Computed values

r²SCAN+rVV10 predicts that a random substitutional alloy of (V0.9375Ru0.0625)2O5 (#59) has a heat of formation of -2.38 eV atom⁻¹. r2SCAN meta-GGA predicts that the (01-12) surface of BiBa4O6 (#167) (top layer half a layer of Bi, then O) has an isotropic surface stress f (tensile positive) of 1.1 N/m. r2SCAN meta-GGA gives the (100) surface of BiTaO4 (bismuth tantalate) (#52) (top layer 2 O, then TaO2, from the bulk band edges) an ionisation energy of 6.41 eV. r²SCAN with HSE06 band edges predicts that Co on Sc's site in CaSc2O4 (Fd-3m) (remark: further charges may be stable) has a 300 K emission peak width (FWHM) for capture of a CBM electron by the +1 charge state of 0.59 eV. r²SCAN+U predicts that the (20-1) surface of Co3AsO8 (#12) (top layer half a layer of Co, then 4 O) has a perpendicular relaxation of the outermost cobalt atoms away from the slab's central plane of -0.13 Å. r²SCAN with HSE06 band edges gives H at an interstitial site (H_i) in Cs2UO9P2 (#59) a no. of unpaired electrons for defect charge +1 of 0.00 and a no. of unpaired electrons for defect charge 0 of 1. r²SCAN+rVV10 gives the (100) surface of Te2SO7 (#31) (top layer O, then Te, from the bulk band edges) an ionisation energy of 7.12 eV. r²SCAN+rVV10 with HSE06 band edges predicts that ZnHgSe2 (#122) has a Fermi-level limit for hole doping measured upward from the top of the valence band of -0.33 eV and an n-type doping limit below the CBM of -0.37 eV. r2SCAN meta-GGA gives the (10-11) surface of AlTi2N (#166) (top layer half a layer of Al, then Ti) an isotropic surface stress f (tensile positive) of 1.2 N/m. r2SCAN meta-GGA gives a random alloy of CuAlS1.5Se0.5 (I-42d) a volume per atom of 19.1 Å³/atom. r²SCAN+rVV10 gives the (101) surface of Cu2MgSnTe4 (I-42m) (ending in half a plane of Mg over Te, from the bulk band edges) an ionisation energy of 5.19 eV. HSE06 hybrid DFT gives the complex formed by Mg replacing In and Hf replacing In (Mg_In–Hf_In) in bixbyite indium(III) oxide a donor level (0/+) above Ev of 0.41 eV and a donor ionization energy (0/+) of 2.20 eV. r²SCAN with HSE06 band edges predicts that Fe at an interstitial site (Fe_i) in diamond (carbon) has a double donor level (+/2+) above Ev of 0.26 eV, a double donor level (+/2+) below Ec of 5.04 eV, a donor level (0/+) above Ev of 1.70 eV, a donor ionization energy (0/+) of 3.61 eV, an acceptor ionization energy (-/0) of 3.52 eV and an acceptor level (-/0) below Ec of 1.78 eV. HSE06 hybrid DFT gives an O vacancy defect (Vac_O) in BaZnP2O7 (barium zinc pyrophosphate) (#2) (Wyckoff 2i, at 0.07 0.89 0.3 in direct coordinates) a transition level (0/2+) above Ev of 3.11 eV, a transition level (0/2+) below Ec of 3.40 eV, an acceptor ionization energy (-/0) of 6.29 eV, an acceptor level (-/0) below Ec of 0.22 eV, a double acceptor level (2-/-) above Ev of 6.30 eV and a double acceptor level (2-/-) below Ec of 0.20 eV. r2SCAN meta-GGA gives the (0001) surface of PtAg6F12 (#148) (top layer 3 F, then 3 F and 3 Ag) a surface energy per unit area of 0.22 J m-2. r2SCAN meta-GGA predicts that B on Si's site next to Mg on Si's site in α-quartz SiO2 (P3221) (remark: the host may rearrange around B_Si–Mg_Si(+2)) has a metastable double donor level (+/2+) above Ev of -0.39 eV. r2SCAN meta-GGA gives the (001) surface of Al4PdY5 (#123) (top layer half a layer of Pd, then Y) a perpendicular relaxation of the outermost palladium atoms away from the slab's central plane of -0.53 Å. r²SCAN+rVV10 gives HgSbAs (#12) a center-to-center distance between adjacent layers in the bulk of 8.60 Å and a shortest interatomic distance between layers of 3.58 Å. r²SCAN with HSE06 band edges predicts that a Be-on-Mg antisite defect (Be_Mg) in Be2MgS3 (#9) has a no. of unpaired electrons for defect charge +1 of 1 and a no. of unpaired electrons for defect charge 0 of 0.00. DD-RSH-CAM gives Mg at an interstitial site (Mg_i) in rutile (titania) (remark: further charges may be stable) a PL FWHM (300 K, hole capture, initial charge +1) of 0.71 eV. r2SCAN meta-GGA predicts that F on O's site next to Ga on Zr's site in monoclinic ZrO2 (P21/c) has a donor level (0/+) above Ev of -0.10 eV and a transition level (2-/0) above Ev of 4.25 eV. HSE06 hybrid DFT gives Ni replacing vanadium (Ni_V) in VSr2N3 (#15) a double donor level (+/2+) above Ev of 0.72 eV, a double donor level (+/2+) below Ec of 1.81 eV, a transition level (2-/+) above Ev of 1.47 eV, a transition level (2-/+) below Ec of 1.06 eV, a triple acceptor level (3-/2-) above Ev of 2.34 eV and a triple acceptor level (3-/2-) below Ec of 0.19 eV. r²SCAN+rVV10 predicts that the (111) surface of rock-salt lead polonide (top layer half a layer of Pb, then Po) has a surface energy per unit area of 0.43 J m-2. r²SCAN with HSE06 band edges predicts that Se replacing As (Se_As) in monoclinic zinc diarsenide (4e Wyckoff site, (x, y, z) = (0.07, 0.74, 0.89)) has a transition level (-/+) above Ev of 0.73 eV and a transition level (-/+) below Ec of 0.19 eV.